First-principles data

When the initial uptake of bis(acetylacetonato)dicarbonylruthenium after the inhibitor aniline (100 Pa; a full layer wherever it stays) on Ru(0001) (clean) vs. a-SiO₂ (4.1 OH nm⁻²) (p_precursor = 10 Pa) is calculated with transition-state theory on r2SCAN+rVV10 (no better than guessing on published processes) (remark: this method missed its lab check on sticking probabilities; first steps on ideal surfaces, not a film's selectivity; one patch of a glass that a learned potential made; the slab has a lower form; this approach missed its lab check on selectivity; uptake on Ru(0001) may be too high; uptake on SiO2 is rough), the log10(R_Ru(0001)/R_SiO₂) for uptake at 250 °C is 11.9 and the log10(R_Ru(0001)/R_SiO₂) for uptake at 350 °C is 10.4.